We ran DFT (PBEsol) on a single Ru adatom on Cu(111) with both in-plane lattice constants reduced by 1.5% (remark: not checked against measurements) and found that its lowest-barrier direction's hop activation energy is 0.025 eV.